DFT results

Sc4AsS3 (space group I4/mmm) by PBEsol → mean atomic volume 18 Å³/atom
SnInAg (space group F-43m) by vdW-DF3-opt1 → mean atomic volume 25 Å³/atom